DFT results

## Ag3GeF7 in R3m
r2SCAN results
calculated min. direct gap: 1.307 eV

## CuAlS2 in Pmn21
PBEsol results
G_VRH: 31.41 GPa
E_Hill: 83.63 GPa
Poisson's ratio (Voigt–Reuss–Hill average): 0.331
polycrystalline longitudinal elastic wave velocity vl: 5.941 km/s
aggregate shear-wave velocity VS: 2.983 km/s